First-principles data

HSE12 predicts that HgCu3O2 [P2, no. 3] has a computed band-gap energy of 0.45 eV.
evGW0@PBEsol predicts that AuInSe2 [C2, no. 5] has a computed band-gap energy of 1.51 eV.
WC predicts that Ba2AgAs [R3m, no. 160] (lattice fixed to that of Ba2AgP) has a computed band-gap energy of 0.62 eV.
evGW@r2SCAN predicts that AgAlSTe [I2_12_12_1, no. 24] (lattice fixed to that of AgGaSTe) has a computed band-gap energy of 2.25 eV.
GGA-PBEsol predicts that ZrRhPt [P6_3/mmc, no. 194] (lattice fixed to that of TiRhPt) has a computed band-gap energy of 0.00 eV.
ωB97X predicts that GaAlSe3 [Cc, no. 9] (lattice fixed to that of GaAlS3) has a computed band-gap energy of 6.78 eV.
RS-DDH predicts that BaMgSnSe4 [P4/nbm, no. 125] (lattice fixed to that of BaMgTiSe4) has a computed band-gap energy of 3.02 eV.
r2SCAN0 gives ordered Sn0.5Ge0.25Si0.25 [P-4m2, no. 115] (at a pressure of 8 GPa) a computed band-gap energy of 1.34 eV.
In experiments on unstrained Ca2Sn (PbCl2 type, Pnma), the band gap is 0.9 eV. GGA-PBEsol predicts that antifluorite Ca2Sn (uniaxial [001] strain of -1%) has a computed band-gap energy of 0.58 eV.
HSE06 gives Ag2ZnGeSe4 [I-42m, no. 121] a computed band-gap energy of 0.82 eV.
HSE12s gives CsCl-type ScRu a computed band-gap energy of 0.00 eV.
HSE06 gives NaLaS2 [R-3m, no. 166] a computed band-gap energy of 3.41 eV.
HSE06 predicts that RbFeF6 [R-3m, no. 166] has a computed band-gap energy of 4.01 eV.
GGA-PBEsol predicts that K3H2F [Immm, no. 71] has a computed band-gap energy of 3.62 eV.
r2SCAN+SOC predicts that HfZr3W4N4 [I4mm] has a computed band-gap energy of 0.00 eV.
HSEsol gives BiVO4 [I4_1/a, no. 88] (lattice fixed to that of YVO4) a computed band-gap energy of 2.90 eV.
TASK predicts that MnCoF6 [R-3, no. 148] (remark: not the ground state) has a computed band-gap energy of 0.00 eV.
HSE06+D3(BJ) gives NbSnS2Se2 [P-3m1, no. 164] a computed band-gap energy of 0.00 eV.
HSE06 predicts that Zn3SSeTe [Cm, no. 8] (+1.12% [001]/[010] shear strain) has a computed band-gap energy of 2.13 eV.
r²SCAN gives TaVMo2 [C2/m] a computed band-gap energy of 0.00 eV.
rSCAN gives HfS [P63/mmc] a computed band-gap energy of 0.00 eV.
HSE06 gives Sn2GeSi5 [P3m1] (remark: doubtful) a computed band-gap energy of 0.23 eV.
LDA predicts that Pt3Ag [P4/mmm] has a computed band-gap energy of 0.00 eV.
HSE06 gives Be2PN3 [Cmc21] a computed band-gap energy of 6.33 eV.